{"compound": "ZnHgAsBr", "space_group": "R3m", "method": "PET-OMAD-S (machine-learned potential)", "remark": "without LO-TO splitting", "highest Γ-point phonon frequency [cm⁻¹]": 251}
{"compound": "Ru₆GeSn", "space_group": "R3̄m, #166", "method": "DFT-PBEsol", "net magnetic moment μ [μB/atom]": 0.29}
{"compound": "AlAgO₂", "space_group": "R3m, #160", "system": "P = 1.5 GPa", "method": "HSE06@PBE", "calculated VBM–CBM gap [eV]": 2.37, "experiment": "AlAgO2 (β, cristobalite type) at ambient pressure: band gap = 2.83 eV"}
{"compound": "SiO₂", "space_group": "Pna2₁, #33", "system": "(001) biaxial strain, ε = -1.5%", "method": "SCAN", "remark": "doubtful", "mh* (harmonic average over directions) [m₀]": 3.810}